Computed values

- Mn2Fe5Pd (space group Imm2, orthorhombic): DFT-PBEsol (remark: not the ground state) volume per atom 10.8 Å^3/atom
- Rb4TeSSe4 (space group Cm, monoclinic): DFT (r2SCAN) volume per atom 35.1 Å^3/atom
- Nb2VAu2 (space group I4/mmm, tetragonal): PET-MAD-S 1.6 (machine-learned potential) (remark: without LO-TO splitting) highest optical phonon frequency at Γ 259 cm^-1
- Tl2PbSe3 (space group C2/m, monoclinic): DFT-PBEsol density of electronic states g(E) within roughly 0.4 eV on either side of the Fermi level 0.441 states/eV per atom
- CdBi2 (space group P-3m1, trigonal): DFT-PBEsol (remark: without LO-TO splitting) highest optical phonon frequency at Γ 98 cm^-1
- Cs2Cu2ZrTe4 (space group C222, orthorhombic), -1.5% biaxial strain in the (001) plane: PET-OMat-S (machine-learned potential) strain energy per atom 2.165 meV/atom, mean biaxial stress (tension positive) -0.681 GPa
- ZrSnSe4, sheet, -0.5% biaxial strain in its plane: DFT (LDA) density of electronic states g(E) within roughly 0.2 eV on either side of the Fermi level 0.221 states/eV per atom
- TiZr3SSe7 (space group P3m1), +3.6% biaxial strain in the (0001) plane: r²SCAN+D3(BJ) strain energy per atom 26.01 meV/atom, mean biaxial stress (tension positive) 4.498 GPa